Computed values

Compound; Case; Method; Remark; Desorption energy of the etching product [eV]
fluorinated α-phase Al₂O₃(0001) with 15.3 F per square nanometre; reaction Al(CH3)* + 2 F* → Al vacancy + AlF2(CH3)(g) at a top Al atom (originally bonded to 3 O and 3 F), A = 1.37 nm² per surface cell; rev-vdW-DF2//r²SCAN+rVV10; not checked against measurements; 2.81
fluorinated m-HfO₂(1̄11) with 18.3 F/nm²; reaction Hf(OCH3)3* + F* → Hf vacancy + HfF(OCH3)3(g) at a top Hf atom (originally bonded to already come out onto the surface, 6.3 Å from its site, and has 6 F), for a reconstructed variant of the surface, lateral cell area 1.31 nm²; rev-vdW-DF2//r²SCAN+rVV10; "not checked against measurements; includes a rearrangement of the surface; the surface has many rebuilt forms, and lower ones may exist; the surface is metastable, as it has a lower form"; 2.86
fluorinated wurtzite ZnO(10-10), with 11.9 F per nm²; reaction Zn(dmae)* + F* → Zn vacancy + ZnF(dmae)(g) (dmae = 2-dimethylaminoethoxide) at a top Zn atom (originally bonded to 4 F and 1 O), 1.34 nm² cell; RPBE//r²SCAN+rVV10; "not checked against measurements; the surface is metastable, as it has a lower form"; 1.79
LaF3(0001); reaction La(CH3)* + 2 F* → La vacancy + LaF2(CH3)(g) at a top La atom (originally bonded to 9 F), 1.33 nm² cell; r²SCAN+rVV10; not checked against measurements; 6.13
fluorinated β-Ga2O3(010), with 11.6 F per nm²; reaction Ga(CH3CN)2* + 3 F* → Ga vacancy + GaF3(CH3CN)2(g) at a top Ga atom (originally bonded to 3 F and 2 O), 1.37 nm² cell; RPBE//r²SCAN+rVV10; "not checked against measurements; a state may be metastable; the surface is metastable, as it has a lower form"; 1.22
AlF₃ (amorphous); reaction Al(HCOO)* + 2 F* → Al vacancy + AlF2(HCOO)(g) at a top Al atom (originally bonded to 5 F), A = 1.39 nm² per surface cell; RPBE//r²SCAN+rVV10; "not checked against measurements; one site of one small amorphous model"; 2.39
a-HfO₂ surface, F surface density 6.7 nm⁻²; reaction Hf(CO)2* + 4 F* → Hf vacancy + HfF4(CO)2(g) at a top Hf atom (originally bonded to 5 F and 1 O), A = 1.19 nm² per surface cell; rev-vdW-DF2//r²SCAN+rVV10; "not checked against measurements; a state may be metastable; one patch of a glass that a learned potential made; the surface is metastable, as it has a lower form"; 2.98
Ru(0001) with a single adatom; reaction Ru(hfac)3* → Ru(hfac)3(g) at the added Ru atom (originally bonded to 3 Ru), A = 1.57 nm² per surface cell; RPBE//r²SCAN+rVV10; "not checked against measurements; crowded by its periodic images; its electronic state is in doubt"; -1.13
GaF₃ (amorphous); reaction Ga(CH3)3* → Ga vacancy + Ga(CH3)3(g) at a top Ga atom (originally bonded to 5 F), A = 1.39 nm² per surface cell; HSE06-D3(BJ)//r²SCAN+rVV10; "not checked against measurements; a state may be metastable; one site of one small amorphous model"; 1.98
(110) MgF₂; reaction Mg(acac)* + F* → Mg vacancy + MgF(acac)(g) at a top Mg atom (originally bonded to 5 F), A = 1.58 nm² per surface cell; r²SCAN+rVV10; not checked against measurements; 5.68
(100) LiF; reaction Li(CH3CN)* + F* → Li vacancy + LiF(CH3CN)(g) at a top Li atom (originally bonded to 5 F), A = 1.18 nm² per surface cell; RPBE//r²SCAN+rVV10; not checked against measurements; 2.32
HfF4(100); reaction Hf(hfac)2* + 2 F* → Hf vacancy + HfF2(hfac)2(g) at a top Hf atom (originally bonded to 6 F), 1.52 nm² cell; r²SCAN+rVV10; "not checked against measurements; a state may be metastable; crowded by its periodic images"; 4.02
(010) YF₃; reaction YH* + 2 F* → Y vacancy + YHF2(g) at a top Y atom (originally bonded to 8 F), A = 1.66 nm² per surface cell; r²SCAN+rVV10; not checked against measurements; 6.47
(101̄4) CoCl₂; reaction Co(NH3)* + 2 Cl* → Co vacancy + CoCl2(NH3)(g) at a top Co atom (originally bonded to 5 Cl), A = 1.49 nm² per surface cell; RPBE//r²SCAN+rVV10; not checked against measurements; 0.58
fluorinated bixbyite In₂O₃(111), F areal density 3.4 × 10¹⁴ cm⁻²; reaction In(HCOO)2* + F* → In vacancy + InF(HCOO)2(g) at a top In atom (originally bonded to 3 O and 3 F), A = 1.78 nm² per surface cell; HSE06-D3(BJ)//r²SCAN+rVV10; "not checked against measurements; a state may be metastable"; 5.29
(001) SnF₄; reaction Sn(CH3)2* + 2 F* → Sn vacancy + SnF2(CH3)2(g) at a top Sn atom (originally bonded to 6 F), A = 1.65 nm² per surface cell; RPBE//r²SCAN+rVV10; "not checked against measurements; a state may be metastable"; -0.02